Cs3Li3Bi2 [R-3m, #166]
functional: DFT-HSE06
density ρ: 4.162 g/cm3
mean nearest-neighbour distance: 3.235 Å
lattice parameter along the a axis: 6.882 Å
unit-cell edge length c: 24.44 Å
mean Bi-site bond distance (CN = 3): 2.752 Å

Mg7ZnSi4 [P-43m, #215]
functional: DFT-r2SCAN
density ρ: 2.337 g/cm3
mean nearest-neighbour distance: 2.703 Å
lattice parameter along the a axis: 6.276 Å
mean Si-site bond distance (CN = 8): 2.718 Å

Nb3WS8 [C2/m, #12]
functional: r2SCAN+D3(BJ)
density ρ: 5.291 g/cm3
mean nearest-neighbour distance: 2.444 Å
lattice parameter along the a axis: 11.52 Å
b: 6.656 Å
unit-cell edge length c: 8.231 Å
lattice angle β of the conventional cell: 134.4 degrees

InGaSb2 [P2/m, #10]
functional: DFT-r2SCAN
density ρ: 6.696 g/cm3
mean nearest-neighbour distance: 2.894 Å
lattice parameter along the a axis: 5.120 Å
b: 4.137 Å
unit-cell edge length c: 5.297 Å
lattice angle β of the conventional cell: 108.9 degrees